DFT results

We ran PET-OMAD-S (machine-learned potential) on AlVC2 (space group P3m1, no. 156) and found that its C44 is 83.23 GPa.